gas-phase reaction Al(C2H5)2I → Al(C2H5)I + C2H5
functional: rev-vdW-DF2//PBE0-D3(BJ)
remark: not checked against measurements
enthalpy of reaction at 298 K: 292.1 kJ/mol

gas-phase reaction ZnCl(NiPr2) → ZnCl(NHiPr) + propene
functional: CCSD(T)//PBE0-D3(BJ)
remark: not checked against measurements
enthalpy of reaction at 298 K: 81.9 kJ/mol

the gas-phase reaction Al(N(CH3)2)2(MeCp) → Al(cyclo[C(CH2)CHCHCHCH])(N(CH3)2) + HN(CH3)2
functional: optB88-vdW//PBE0-D3(BJ)
remark: not checked against measurements
enthalpy of reaction at 298 K: 210.3 kJ/mol

protolytic cleavage of a ligand from MoCl5 by CH3CH(CH3)OH yielding Mo(CH3CH(CH3)O)Cl4 and HCl in the gas phase
functional: PBE0-D3(BJ)//ωB97X-D3(BJ)
remark: the same calculation in ωB97M-V missed its lab check on transition metals' reaction enthalpies
ΔH_rxn at 298 K: -50.7 kJ/mol

gas-phase reaction SiH2Cl2 → SiHCl + HCl
functional: r²SCAN-D4//PBE0-D3(BJ)
enthalpy of reaction at 298 K: 296.5 kJ/mol

ligand-exchange pathway from RhCl(CO)2 + SiH2I2 to RhI(CO)2 + SiH2ClI in the gas phase
functional: ωB97M-V//ωB97X-D3(BJ)
remark: not checked against measurements
ΔH_rxn at 298 K: -43.5 kJ/mol
ΔG_rxn (100 °C, 1 bar): -45.0 kJ/mol
ΔG_rxn (200 °C, 1 bar): -45.4 kJ/mol
ΔG_rxn (300 °C, 1 bar): -45.8 kJ/mol
ΔG_rxn (400 °C, 1 bar): -46.1 kJ/mol

Ru(CO)4 + CH3CH2I → Ru(C2H5)I(CO)4 (gas phase, oxidative addition)
functional: ωB97M-V//ωB97X-D3(BJ)
remark: this method missed its lab check on transition metals' reaction enthalpies
ΔH_rxn at 298 K: -165.1 kJ/mol
ΔG_rxn (100 °C, 1 bar): -98.2 kJ/mol
ΔG_rxn (200 °C, 1 bar): -79.8 kJ/mol
ΔG_rxn (300 °C, 1 bar): -61.5 kJ/mol
ΔG_rxn (400 °C, 1 bar): -43.3 kJ/mol

gas-phase reaction CH3CH2OH + Si(OH)3(Si(OH)3) → SiH(OH)3 + Si(OH)3(OCH2CH3), second reactant: a molecular model of an oxygen vacancy, which is an Si-Si bond; surface modeled: silica
functional: CCSD(T)//ωB97X-D3(BJ)
remark: not checked against measurements
ΔH_rxn at 298 K: -144.8 kJ/mol

gas-phase reaction NH3 + cyclo[OSiH2OSiH2] → NH2SiH2OSiH2OH, second reactant: a molecular model of a siloxane ring of two Si; surface modeled: silica
functional: ωB97M-V//ωB97X-D3(BJ)
remark: not checked against measurements
ΔH_rxn at 298 K: -83.0 kJ/mol
ΔG_rxn (100 °C, 1 bar): -42.3 kJ/mol
ΔG_rxn (200 °C, 1 bar): -30.8 kJ/mol
ΔG_rxn (300 °C, 1 bar): -19.5 kJ/mol
ΔG_rxn (400 °C, 1 bar): -8.3 kJ/mol

gas-phase oxygen transfer Ir(MeCp) + N2O → IrO(MeCp) + N2
functional: CCSD(T)//ωB97X-D3(BJ)
remark: the same calculation in ωB97M-V missed its lab check on transition metals' reaction enthalpies; strong spin-orbit coupling is left out
ΔH_rxn at 298 K: -534.9 kJ/mol

the gas-phase ligand exchange Al(CH3)3 + AlI3 → Al(CH3)2I + Al(CH3)I2
functional: PBE0-D3(BJ)//ωB97X-D3(BJ)
remark: not checked against measurements
ΔH_rxn at 298 K: -30.3 kJ/mol

gas-phase reaction N2H4 → 2 NH2
functional: RPBE//PBE0-D3(BJ)
remark: not checked against measurements
enthalpy of reaction at 298 K: 250.0 kJ/mol

gas-phase reaction SiHMe(OEt)2 + NH3 → SiH(NH2)(OEt)2 + CH4
functional: ωB97M(2)//PBE0-D3(BJ)
enthalpy of reaction at 298 K: -67.4 kJ/mol

the gas-phase reaction SiH3(OMe) → SiH4 + HCHO
functional: PBE0-D3(BJ)
remark: not checked against measurements
enthalpy of reaction at 298 K: 174.0 kJ/mol
entropy of reaction, ΔS_rxn (T = 298 K, P = 1 bar): 127 J/(mol K)

the gas-phase reaction Mo(NtBu)2(NMe2)2 → Mo(NtBu)2H(NMe2) + MeN=CH2
functional: ωB97M-V//PBE0-D3(BJ)
remark: not checked against measurements
enthalpy of reaction at 298 K: 141.8 kJ/mol
Gibbs free energy change of the reaction at 298 K and 1 bar: 90 kJ/mol
Gibbs free energy change of the reaction at 500 K and 1 bar: 52 kJ/mol
Gibbs free energy change of the reaction at 700 K and 1 bar: 15 kJ/mol

gas-phase reaction SiH2(NEt2)2 → Si(NEt2)2 + H2
functional: ωB97M(2)//PBE0-D3(BJ)
enthalpy of reaction at 298 K: 137.7 kJ/mol

the gas-phase reaction AlH2(hmds) → AlH + SiMe3(NHSiMe3), hmds: bis(trimethylsilyl)amido
functional: r²SCAN-D4//PBE0-D3(BJ)
remark: not checked against measurements
enthalpy of reaction at 298 K: 233.5 kJ/mol

the gas-phase addition MoOF4 + BCl3 → Mo(BCl2O)ClF4
functional: ωB97M-V//ωB97X-D3(BJ)
remark: not checked against measurements
ΔH_rxn at 298 K: 20.3 kJ/mol
ΔG_rxn (100 °C, 1 bar): 73.9 kJ/mol
ΔG_rxn (200 °C, 1 bar): 89.4 kJ/mol
ΔG_rxn (300 °C, 1 bar): 104.9 kJ/mol
ΔG_rxn (400 °C, 1 bar): 120.3 kJ/mol

the gas-phase protolysis SiH3N(CH3)2 + HCl → SiH3Cl + HN(CH3)2
functional: CCSD(T)//ωB97X-D3(BJ)
ΔH_rxn at 298 K: -37.7 kJ/mol

homogeneous gas-phase protolytic reaction between WCl5 and N2H4 producing W(NH2NH)Cl4 and HCl
functional: ωB97M-V//ωB97X-D3(BJ)
remark: this method missed its lab check on transition metals' reaction enthalpies; strong spin-orbit coupling is left out
ΔH_rxn at 298 K: -55.0 kJ/mol
ΔG_rxn (100 °C, 1 bar): -49.3 kJ/mol
ΔG_rxn (200 °C, 1 bar): -48.3 kJ/mol
ΔG_rxn (300 °C, 1 bar): -47.5 kJ/mol
ΔG_rxn (400 °C, 1 bar): -46.8 kJ/mol

the gas-phase reaction Al(dmap)Cl2 → AlHCl2 + CH3N(CH3)CH2C(CH3)O, dmap: 1-dimethylamino-2-propoxide
functional: RPBE//PBE0-D3(BJ)
remark: not checked against measurements
enthalpy of reaction at 298 K: 230.8 kJ/mol

gas-phase reaction Sc(hfac)3 + H2O → Sc(OH)(hfac)2 + Hhfac, hfac: hexafluoroacetylacetonato
functional: ωB97M(2)//PBE0-D3(BJ)
remark: not checked against measurements
enthalpy of reaction at 298 K: 101.8 kJ/mol

gas-phase reaction Zn(OMe)2 + NH3 → Zn(NH2)(OMe) + MeOH
functional: CCSD(T)//PBE0-D3(BJ)
remark: not checked against measurements
enthalpy of reaction at 298 K: 10.3 kJ/mol

gas-phase reaction AlEt2Cl → AlHEtCl + C2H4
functional: CCSD(T)//PBE0-D3(BJ)
remark: not checked against measurements
enthalpy of reaction at 298 K: 119.3 kJ/mol